Computed values

Calculations on monoclinic Cs1 Na1 S4 W1 (space group P2$_1$/m, no. 11) with r2SCAN with spin–orbit coupling yield an energy separation of the spin-split valence bands of 0.00 meV, a VB spin-splitting coefficient α of 0.00 eV Å, a conduction band spin-splitting energy of 0.00 meV and a spin-splitting coefficient α$_{CB}$ of 0.00 eV Å.
Calculations on rhombohedral Bi1 Na1 Se2 (space group R$\bar{3}$m, no. 166) with r2SCAN with spin–orbit coupling yield an energy separation of the spin-split valence bands of 0.00 meV, a VB spin-splitting coefficient α of 0.00 eV Å, a conduction band spin-splitting energy of 0.00 meV and a spin-splitting coefficient α$_{CB}$ of 0.00 eV Å.